First-principles data

Formula & Case & Functional & Remark & Pt–P bond-stretching force constant (4 nearest P neighbours) [eV/Å²] \\
\hline
indium phosphide & Pt atom occupying an In lattice site (Pt$_\text{In}$), charge -1 & HSE06 & rough, as its electronic state depends on the k-points; the force constants are rough & 5.4 \\